the reaction Mo(PhMe)2* → Mo(PhMe)* + PhMe* on Mo(110) | harmonic transition-state theory on optB88-vdW//rev-vdW-DF2 (remark: the same calculation in rev-vdW-DF2 missed its lab check on barriers; the path may rise further; only an estimate, as no saddle converged) | 200 °C forward rate constant, log10(k/s⁻¹): 0.0 | 300 °C forward rate constant, log10(k/s⁻¹): 2.1 | 400 °C forward rate constant, log10(k/s⁻¹): 3.5 | common logarithm of the rate constant of the back reaction in s⁻¹ per site, at 300 °C and unit coverages: -25.7 | base-10 logarithm of the reactive sticking coefficient at 300 °C: 0.0